Cu2GaInTe4 in I-4, no. 82, hole-type charge carriers
functional: HSE06+SOC
thermopower at 600 K for a doping level of 1e+18 cm⁻³: 530 μV K⁻¹
thermopower at 600 K for a doping level of 1e+19 cm⁻³: 334 μV K⁻¹
thermopower at 600 K for a doping level of 1e+20 cm⁻³: 158 μV K⁻¹
thermopower at 600 K for a doping level of 1e+21 cm⁻³: 57 μV K⁻¹